Simulation summary

| Compound | Space group | Case | Theory | Result |
|---|---|---|---|---|
| YScIrO6 (yttrium scandium iridium oxide) | P-31c, No. 163 | 193Ir Mössbauer spectrum | DFT-r2SCAN | Ir Mössbauer ΔE_Q 0.13 mm/s; iridium electric field gradient (V_zz) 0.81 ×10²¹ V/m²; (V_xx − V_yy)/V_zz at the Ir site 0.36 |
| CaZn2IrO6 | C2/c | 193Ir Mössbauer spectrum | DFT-r2SCAN | Ir Mössbauer ΔE_Q -2.61 mm/s; iridium electric field gradient (V_zz) -16.8 ×10²¹ V/m²; (V_xx − V_yy)/V_zz at the Ir site 0.20 |
| Au2Cs6ClF3 | C2/m, No. 12 | 197Au Mössbauer spectrum | r²SCAN+rVV10 | Au Mössbauer ΔE_Q 2.37 mm/s; gold electric field gradient (V_zz) 22.2 ×10²¹ V/m²; (V_xx − V_yy)/V_zz at the Au site 0.22 |
| intermetallic Ti3Ni2Ir | Cmmm, No. 65 | 193Ir Mössbauer spectrum | DFT-r2SCAN | Ir Mössbauer ΔE_Q -1.87 mm/s; iridium electric field gradient (V_zz) -11.2 ×10²¹ V/m²; (V_xx − V_yy)/V_zz at the Ir site 0.70 |